livingstonite (HgSb4S8)
functional: optB86b-vdW
E_form: -0.3 eV per atom

CsYZnSe3 (Cmcm)
functional: DFT (r2SCAN)
E_form: -1.7 eV per atom

monoclinic Na6Si3OS8 (P21/c, monoclinic)
functional: r2SCAN+D4
E_form: -1.4 eV per atom

orthorhombic molybdenum(II) iodide (Cmce, orthorhombic)
functional: optB86b-vdW
E_form: -0.3 eV per atom
expt.: formation enthalpy = -105 kJ/mol

trigonal CsTa3O6(SeO3)2 (P-3m1, trigonal)
functional: revPBE
E_form: -2.0 eV per atom

triclinic TlInP2Se6 (P-1, triclinic)
functional: hybrid DFT (HSE06)
remark: it relaxed far from the starting structure
E_form: -0.4 eV per atom

cubic iron monoaluminide (Pm-3m, cubic)
functional: revTPSS
E_form: -0.3 eV per atom
expt.: formation enthalpy = -50 kJ/mol (B2)

orthorhombic La-4310 (Cmce, orthorhombic)
functional: PBE0
E_form: -2.6 eV per atom